First-principles data

Calculations on tetragonal Cs₂PuBr₅Cl [No. 107] with r²SCAN+rVV10 yield an electron mass m* in the basal (ab) plane of 25 mₑ and an effective electron mass in the c direction of 14 mₑ.
Calculations on tetragonal RbLaSi(CN₂)₄ [No. 82] with r2SCAN yield an electron mass m* in the basal (ab) plane of 5.1 mₑ and an effective electron mass in the c direction of 42 mₑ.